Calculated properties

| crystal | space group | system | method | VBM depth below vacuum [eV] |
|---|---|---|---|---|
| trigonal PbAs₂O₆ | P3̄1m, #162 | (112̄0)-oriented surface, 5.0 Å film | DFT (PBE) | 6.8 |
| lead selenide | - | free-standing 2D crystal | DFT (PBEsol) | 4.4 |